crystal	space group	theory	result
CdBeHg2Te4	I-42m	r²SCAN	elastic stiffness constant C33 57.83 GPa; elastic stiffness constant C44 24.76 GPa; alloy formation enthalpy from the I4̄2m parent compounds CdHg₃Te₄ and CdBe₃Te₄ 3.971 meV per atom; ν_VRH 0.320; longitudinal sound velocity vl (polycrystalline) 3.191 km s⁻¹; S-wave velocity of the polycrystalline material 1.642 km s⁻¹
La3IrIn3Sn2	P-62m	HSE	elastic stiffness constant C33 135.2 GPa; elastic stiffness constant C44 63.76 GPa; ν_VRH 0.222
Sc3Pt2Ag3	P-62m	r²SCAN	elastic stiffness constant C33 120.7 GPa; elastic stiffness constant C44 45.80 GPa; ν_VRH 0.340; longitudinal sound velocity vl (polycrystalline) 4.081 km s⁻¹; S-wave velocity of the polycrystalline material 2.008 km s⁻¹; Debye temperature ΘD from the average sound velocity 252.2 K
V4MoRh5	P4/mmm	HSE	elastic stiffness constant C33 443.3 GPa; elastic stiffness constant C44 116.1 GPa; ν_VRH 0.329
intermetallic TaNbW₄Mo₂	P4̄m2	HSE	elastic stiffness constant C33 501.6 GPa; elastic stiffness constant C44 107.4 GPa; ν_VRH 0.309
TiMnSb (titanium manganese antimonide)	P4/nmm	GAM	elastic stiffness constant C33 168.3 GPa; elastic stiffness constant C44 15.85 GPa; ν_VRH 0.294; longitudinal sound velocity vl (polycrystalline) 4.488 km s⁻¹; S-wave velocity of the polycrystalline material 2.422 km s⁻¹; Debye temperature ΘD from the average sound velocity 313.1 K
intermetallic Y₂AgSn	P4/mmm	HISS	elastic stiffness constant C33 97.05 GPa; elastic stiffness constant C44 44.06 GPa; ν_VRH 0.289
Ru2Pt3	R-3m	GGA-PBEsol	elastic stiffness constant C33 497.1 GPa; elastic stiffness constant C44 78.56 GPa; ν_VRH 0.324; longitudinal sound velocity vl (polycrystalline) 5.072 km s⁻¹; S-wave velocity of the polycrystalline material 2.590 km s⁻¹; Debye temperature ΘD from the average sound velocity 355.4 K